First-principles data

When a pair made of boron substituting for silicon and a hydrogen interstitial in alpha-quartz SiO2 (P3_221, trigonal) (charge -1, spin 1/2, about C1 symmetry, nucleus: O with 1 B at 1.47 Å and 1 Si at 1.58 Å, 2.35 Å from the atom with the most spin) is calculated with hybrid DFT (HSE06) (remark: this charge is never the stable one), the ¹⁷O isotropic hyperfine coupling constant is -6.54 MHz, the anisotropic ¹⁷O hyperfine coupling constant b (A∥ = a + 2b) is -6.24 MHz, the electric quadrupole interaction constant eQV_zz/h of O-17 is -6.27 MHz, the quadrupolar asymmetry parameter ηQ is 0.17, the net unpaired spin inside the atomic Voronoi polyhedron is 0.031 electrons and the s-orbital spin population in the atom's PAW sphere is 0.001 electrons.

When a Ga atom (bonded to 5 O; 3.65 Å from the defect) at interstitial H (charge -1; as H on metal; nearest metals Ga at 1.7 Å, Zn at 1.8 Å, Zn at 2.1 Å, Zn at 3.3 Å and Ga at 3.7 Å) in a-InGaZnO4 (low density, 5.53 g/cc) is calculated with LAK on r2SCAN geometries (remark: such values missed their lab check; a learned potential made the glass; usually not the lowest form at this charge; includes a lasting rearrangement of the glass), the ⁷¹Ga C_Q is -25.2 MHz.